formula	symmetry	system	functional	remark	E_surf [J m-2]
YbFeGe	C2/m	(010) slab, thickness t = 4.1 Å	PBEsol	doubtful	1.47
RuCu2Al3	P4/mmm	(101) surface, 14.2 Å film	PBEsol	-	2.10
marcasite-type platinum dibismuthide	-	(100) slab, thickness t = 11.2 Å	SevenNet-l3i5 (machine-learned potential)	-	0.89
Li2RuSnO6	Pnn2	(100) slab, thickness t = 4.9 Å	MACE-MPA-0 (machine-learned potential)	-	0.57
Hf2CuIn	I4/mmm	(100) slab, thickness t = 8.8 Å	PBEsol	-	1.80
La2ZnIrO6	P21/c	(010) surface, 5.7 Å film	PBEsol	-	1.35
Sc3Ru2Co	P4/mmm	(101) surface, 11.9 Å film	HSE06	doubtful: it includes the strain energy of another functional's geometry	2.35
La6NbO12	R-3	(10-11) slab, thickness t = 13.2 Å	PBEsol	-	0.96
Pd6Au5Ag	P2/m	(001) slab, thickness t = 13.7 Å	HSE06	doubtful: it includes the strain energy of another functional's geometry	1.07
Nb5GaSn2	C2/c	(100) slab, thickness t = 10.6 Å	HSE06	doubtful: it includes the strain energy of another functional's geometry	2.15
LaScNiS3	P21/m	(010) slab, thickness t = 5.6 Å	r²SCAN+rVV10	-	1.28
Ni5SnAs2	Immm	(001) slab, thickness t = 11.1 Å	WC	doubtful: it includes the strain energy of another functional's geometry	1.43